DFT results

Cu2AgAsTe4 in I-42m / r2SCAN / net moment: 0.00 μB per atom
nordenskiöldine (B$_2$CaO$_6$Sn) / r²SCAN+rVV10 / net moment: 0.00 μB per atom
Ag2MoO4 in Fd-3m / r2SCAN / net moment: 0.00 μB per atom
Sc3AlO in Pm-3m / r²SCAN+rVV10 / net moment: 0.00 μB per atom
BaCu$_2$Ga$_2$ in C2/m, No. 12 / r2SCAN / net moment: 0.00 μB per atom
YBi7V24O72 in C2 / r2SCAN / net moment: 0.00 μB per atom
MoO$_{16}$Sn$_7$ in P$\bar{1}$, No. 2 / r2SCAN (remark: the magnetic order is undecided) / net moment: 0.08 μB per atom
Nb2OF5 in I4/mmm / r2SCAN (remark: the magnetic order is undecided) / net moment: 0.00 μB per atom